r²SCAN run on amorphous InGaZnO4 of low density (5.24 g/cm³), O atom (bonded to 2 Ga and 1 Zn; 3.34 Å from the defect) at an O vacancy (charge 0; the missing O was bonded to 1 In and 2 Zn; nearest metals In at 1.7 Å, Zn at 1.7 Å, Zn at 2.9 Å, Ga at 3.1 Å and Ga at 3.3 Å) (remark: not checked against measurements; a learned potential made the glass; with the core hole its sign may differ) finished: initial-state O 1s core-level shift (CLS) from the mean O binding energy in the defect-free film = 0.04 eV, O 1s binding energy shift in the initial-state approximation, relative to the same atom without the defect = 0.02 eV